DFT results

Within DFT-r2SCAN, a gallium-for-mercury substitution (Ga_Hg) (site 1 of 3) in HgCdTe₂ in Pm (sublattice concentration 1/6) is found to have a lattice constant a of 8.038 Å, a lattice constant b of 4.666 Å, a lattice constant c of 11.30 Å, a mean distance from the doped site to its 4 nearest neighbours of 2.738 Å and a change in volume per atom of -0.189 %. Within DFT-HSE06, the PdMg₃ (112̄0) surface in P6₃/mmc (9.2 Å thick film) is found to have a computed band gap of 0.00 eV. Within DFT-PBEsol, SrMg2F6 in P-31m is found to have a formation energy of -3.65 eV per atom. Within DFT-r2SCAN, a zirconium-for-barium substitution (Zr_Ba) in BaSi₂ in P4₃32 (sublattice concentration 1/8) is found to have a lattice constant a of 6.648 Å, a mean distance from the doped site to its 8 nearest neighbours of 3.114 Å and a change in volume per atom of -3.922 %. The neutral iridium vacancy (V_Ir) (site 1 of 2) in Ir₆TaZr in P4/mmm (supercell size: 32 atoms, reference: pure elements) was studied in PET-OMAD-S (machine-learned potential), where its formation energy equals 2.79 eV. A neutral Ga vacancy in Mg2Ga2S5 in P-3m1 (36-atom cell, from the pure elements) was studied in MACE-MPA-0+D3(BJ) (machine-learned potential), where its formation energy equals 4.88 eV. Within DFT-r2SCAN, the PuTe (1 1 0) surface in Fm3̄m (4.3 Å thick film) (remark: doubtful: it includes the strain energy of another functional's geometry) is found to have a surface energy of 0.56 J/m². Within PET-MAD-S 1.6+D3(BJ) (machine-learned potential), the Sr₂ZnNBi (0 1 0) surface in P2₁/m (8.4 Å thick film) is found to have a surface energy of 0.92 J/m².